tetragonal CdZn3Te4 [I-42m, #121], (1 0 2) surface plane / r²SCAN+rVV10 / VBM depth below vacuum 5.43 eV
tetragonal digallium pentatelluride [I4/m, #87], (1 1 0) surface plane / r²SCAN+rVV10 / VBM depth below vacuum 5.18 eV
monoclinic AgBiO2 [P21/m, #11], (0 0 1) surface plane / r²SCAN / VBM depth below vacuum 5.04 eV
monoclinic lanthanum orthoantimonate [C2/c, #15], (0 1 0) surface plane / r²SCAN / VBM depth below vacuum 6.71 eV
YAlSe3 [P21/c], (100) surface / r²SCAN / VBM depth below vacuum 6.66 eV
monoclinic Cs2Si2Se5 [C2/c, #15], (1 0 0) surface plane / r²SCAN+rVV10 / VBM depth below vacuum 5.15 eV
NaNdO2 [R-3m], (10-14) surface / r²SCAN (remark: 4f levels left out) / VBM depth below vacuum 4.33 eV
orthorhombic InAlN2 [Pmc21, #26], (0 1 0) surface plane / r²SCAN / VBM depth below vacuum 5.23 eV